DFT results

compound  system  functional  remark  result
Mo segregated to the coincidence interface between Ru(0001) and N-terminated TaN(0001) in the WC structure  one impurity atom per 1.01 nm², near-coincidence match of 16:13 surface cells, in-plane rotation 13.9°, misfit accommodated by straining TaN 2.2% and 2.2%  r2SCAN  not checked against measurements; an idealized interface, with no sites tried inside the TaN; the fracture surfaces are metastable  free-surface segregation energy from a substitutional site in bulk Ru (negative if bound) (solute on the TaN fracture surface) -0.61 eV
Ni at the Ru(0001)/Ti(0001) coincidence interface  Γ = 1/1.01 atoms/nm², 16:13 interface supercell, twisted by 13.9°, Ti lattice strained 2.2% and 2.2%  r2SCAN  not checked against measurements; an idealized interface, with no sites tried inside the Ti; the conductor would break within itself first  free-surface segregation energy from a substitutional site in bulk Ru (negative if bound) (solute on the Ru fracture surface) -0.45 eV